First-principles data

- AuORb [I4/mmm, no. 139]: r²SCAN shear modulus 13 GPa, Young's modulus 34 GPa